{"formula": "α-cristobalite SiO2(101) with 4.9 NH2 per nm²", "case": "band of the N-H stretch of NH bonded to Hf and Si (one mode per cell) at the reacting site after the step N-H* + HfCl4 → N-HfCl3* + HCl, 1.6 nm² cell", "xc": "rev-vdW-DF2", "remark": "such values missed their lab check in r2SCAN+rVV10; one of several forms of this termination; the product may have lower forms", "ν̃_harm [cm⁻¹]": 3298}
{"formula": "Y–O bond cleavage by F⁻ in the yttrium silicate cluster model Y(OH)₂(H₂O)-OSi(OH)₃ in aqueous solution", "case": "3 extra explicit H2O, [etchant] = 1 M, incoming ligand coordinates to the metal first", "xc": "LC-ωPBE-D3(BJ)/SMD//B3LYP-D4", "remark": "this method missed its lab check; the change with temperature is unreliable; rough, as its top isn't a saddle; the metal has fewer neighbors than in many solids, so may react far more easily than its film; the metal may hold too few waters; ωB97M-V's barriers on metals are below measured ones; forms with a further bridge, which can be much lower, were left out", "log10 k (Eyring, per bond, k in s⁻¹, 80 °C, 1 M etchant)": 7.4}